Calculated properties

| Compound | Symmetry | Case | Theory | Result |
|---|---|---|---|---|
| FrCs2ScF6 | I4/m, No. 87 | - | EV93 | hole mass (harmonic mean over directions) 5.646 m_e |
| Ni2Ga2Al | P-3m1, No. 164 | under biaxial strain of +0.5% in the (0001) plane | r²SCAN | density of states within about 0.2 eV of the Fermi level 0.248 states/eV per atom; energy relative to the unstrained cell 0.700 meV/atom; mean in-plane stress, positive in tension 1.579 GPa |
| Mn2SnS4 | Cmmm, No. 65 | - | PET-OMat-S (machine-learned potential) | lowest optical phonon at the zone centre (negative if imaginary) 74.60 cm⁻¹ |
| Cu4Ag | C2/m, No. 12 | - | GGA-PBEsol | volume 12.5 Å³ per atom |